[DFT-PBEsol] Ge3Si3N8 (R3), point defect O_N (next to 3 Ge), sublattice concentration 1/16: lattice parameter a = 9.435 angstrom, lattice constant c = 5.766 angstrom, ⟨d⟩ from the doped site to its 3 NNs = 1.885 angstrom, change in cell volume per atom = 1.526 %
[DFT-PBE] cubic scandium nitride, (001) face, 6.7-Å-thick slab (remark: doubtful: it includes the strain energy of another functional's geometry): surface formation energy = 1.17 J m⁻²
[PBE+D3(BJ)] VPtSSe3 (Pm), two-dimensional crystal, 2 ML: cleaving energy = 0.62 J m⁻²
[DFT (r2SCAN)] Sn2SiGe3 (P3m1), neutral point defect v_Sn (site 2 of 2), relative to the pure elements, supercell of 24 atoms: E_form = 2.68 eV
[PBE0@PBE] Ca2OsH6 (Fm-3m), (111) surface, 16.5 Å film: calculated band gap = 4.53 eV
[DFT (LDA)] Mg3Hf3Tl2 intermetallic (Amm2), neutral point defect v_Mg (site 2 of 2), supercell size: 32 atoms: average outward displacement of the defect's nearest neighbors = -0.068 angstrom, largest displacement magnitude among host-lattice atoms = 0.217 angstrom
[DFT-PBE] lead zirconium titanium oxide (Pb3ZrTi2O9) (Pmm2), neutral point defect Zr_Pb (site 2 of 2), supercell size: 30 atoms: calculated largest energy gap near the Fermi level = 2.986 eV, calculated E_LUMO − E_HOMO = 0.000 eV
[PBE0@PBE] BaNCSCl (P21/m): calculated band gap = 5.93 eV
[EAM (force field)] CoAgCu (P21/m): bulk modulus B = 133 GPa
[DFT-PBE] magnesium metasilicate (MgSiO3) (C2/m), (100) face, 20.7-Å-thick slab: electron affinity (EA) = 3.19 eV
[MS2] TiSnSi2O8 (P3m1) (remark: doubtful: it includes the strain energy of another functional's geometry): ΔH_mix relative to TiSi3O8 (P3m1) and TiSn3O8 (P3m1) = 0.966 meV/atom
[DFT-PBE] PTaC2 (R3m), (11-20) face, 12.1-Å-thick slab (remark: doubtful: it includes the strain energy of another functional's geometry): surface formation energy = 0.79 J m⁻²
[MACE-MPA-0 (machine-learned potential)] gallium niobate (GaNbO4) (Cmmm), (010) face, 6.7-Å-thick slab: surface formation energy = 0.24 J m⁻²
[DFT-PBEsol] CaAgZn intermetallic (C2/m), (001) face, 10.6-Å-thick slab: average nearest-neighbor distance ⟨dNN⟩ = 2.749 angstrom, slab thickness between the outermost nuclei = 8.473 angstrom, shortest interatomic distance = 2.536 angstrom
[HSE06@PBE] HZO (HfZrO4) (P21/m), (010) face, 3.6-Å-thick slab: VBM depth below vacuum = 7.39 eV
[DFT-PBEsol] Fe3MnPtNi intermetallic (P4mm) (remark: doubtful): formation energy = -0.03 eV/atom
[DFT-PBEsol] WO3 (P4/mmm), neutral O interstitial, under +2% of biaxial strain in the (001) plane, 32-atom cell, O-rich: E_form = 3.41 eV
[optB88-vdW] CaF2-type cobalt disilicide, (111) face, 12.3-Å-thick slab: work function Φ = 5.21 eV [observed: CoSi2 (Fm-3m): work function = 4.4 eV (approximate mid-value of reported values)]
[HSEsol] cubic SrF2 (Fm-3m), (111) surface, 10.0 Å film: calculated direct band gap = 8.374 eV
[PBE+D3] HgIn intermetallic (R-3m), (11-20) face, 9.3-Å-thick slab: work function Φ = 3.87 eV
[PET-OMat-S (machine-learned potential)] ZrVS2Se2 (Pm), two-dimensional crystal, 1L (remark: doubtful: it includes the strain energy of another functional's geometry): formation energy = -1.05 eV/atom
[PBE+D3(BJ)] PtSeTe (P3m1), point defect As_Se, sublattice concentration 1/9: lattice parameter a = 3.921 angstrom, lattice constant c = 4.888 angstrom, ⟨d⟩ from the doped site to its 3 NNs = 2.558 angstrom, change in cell volume per atom = -0.363 %
[HSE06@PBE] chalcopyrite MgSiN2 (I-42d), (110) surface, 9.8 Å film: electron affinity (EA) = 2.37 eV
[DFT (LDA)] α-GeTe (R3m), (11-20) surface, 10.6 Å film: electron affinity (EA) = 4.44 eV [observed: GeTe (R3m): electron affinity = 4.2 eV (2e+20 carriers per cm³, from Al-Al2O3-GeTe junction, tunnelling)]
[HSE06@PBE] hexagonal cadmium selenide, (10-10) face, 14.9-Å-thick slab: calculated direct band gap = 1.829 eV [observed: bulk CdSe (P63mc): band gap = 1.7 eV (300 K)]
[DFT-PBEsol] platinum gallium antimonide (Pt2GaSb) (Pmn21), (100) face, 3.8-Å-thick slab: work function Φ = 4.40 eV
[PBEsol+D3(BJ)] GeSi5N8 (I-4), neutral point defect Ge_Si (site 1 of 2), relative to the pure elements, supercell of 28 atoms (remark: doubtful: it includes the strain energy of another functional's geometry): E_form = 2.67 eV
[DFT (r2SCAN)] GeSi3O8 (C2/m): lattice parameter a = 8.466 angstrom, unit-cell parameter b = 5.454 angstrom, lattice constant c = 4.244 angstrom, volumetric mass density = 4.828 g/cc, average nearest-neighbor distance ⟨dNN⟩ = 1.774 angstrom, mean interatomic distance between germanium and its 6 nearest neighbouring atoms = 1.868 angstrom
[DFT-PBE] PdPtF6 (R-3), (11-20) surface, 10.5 Å film: surface formation energy = 0.37 J m⁻²
[RPBE] orthorhombic tungsten diphosphide, (010) face, 22.4-Å-thick slab (remark: doubtful: it includes the strain energy of another functional's geometry): surface formation energy = 1.25 J m⁻²
[DFT-PBEsol] manganese monogermanide (MnGe) (P213), (001) face, 4.8-Å-thick slab: net spin moment = 1.44 μ_B/atom
[RPBE] Au4Pb2P3Sb (Cm) (remark: doubtful: it includes the strain energy of another functional's geometry): formation energy = -0.02 eV/atom